amorphous SiO2 with 4.1×10¹⁴ OH/cm², reaction O-[C3H9Si]* + ZnEt2 → O-ZnEt* + [C3H9Si]Et (ZnEt2 = diethylzinc) at a full inhibitor layer of (dimethylamino)trimethylsilane (bound by SiMe3(NMe2) + H* → SiC3H9* + C2H7N; 2.8 per nm²), less one molecule per cell,, 10 Pa gas pressure, 1.45 nm² cell; transition-state theory on optB88-vdW//r²SCAN+rVV10 (remark: not checked against measurements; one patch of a glass that a learned potential made; the slab has a lower form; with estimated vibrations); base-10 logarithm of the unimolecular rate constant from the adsorbed state in s⁻¹ at 250 °C: -10.7
a-Si3N4 slab terminated by NH2 (4.3 nm⁻²) and NH (4.3 nm⁻²), reaction RuO4 → RuO4* (in which the surface's Si-N bond parts) at a full inhibitor layer of pivalic acid (bound by tBuCOOH + NH2* → C5H9O2* + NH3; 3.4 per nm²), less one molecule per cell,, 10 Pa gas pressure, 1.16 nm² cell; transition-state theory on rev-vdW-DF2//r²SCAN+rVV10 (remark: not checked against measurements; from a constrained structure, not a true saddle; its edge-sharing tetrahedra may be unusually reactive; one patch of a glass that a learned potential made; the slab has a lower form; with estimated vibrations); base-10 logarithm of the unimolecular rate constant from the adsorbed state in s⁻¹ at 250 °C: -50.5